Simulation summary

BaNbO3(110) (Pm-3m)/CdS(110) (F-43m) stack / r2SCAN+rVV10 (remark: this method failed a lab check: work of separation) / work of separation: 1.28 J/m²
Fm-3m ScAs(100) on Cmc21 Bi2GeO5(110), fit 2 / r2SCAN+rVV10 (remark: this method failed a lab check: work of separation) / work of separation: 0.855 J/m²